First-principles data

At the r²SCAN level, Al2Os2Si (No. 129) shows a shear modulus of 144 GPa and an E-modulus of 359 GPa.